crystal & space group & system & method & cell volume per atom [Å^3/atom] \\
\hline
La4N2S3 & C2/c & +3% uniaxial strain along [010] & GGA-PBEsol & 23.0 \\
InGa$_{2}$B$_{2}$Bi$_{5}$ & R3m & - & r²SCAN & 28.7 \\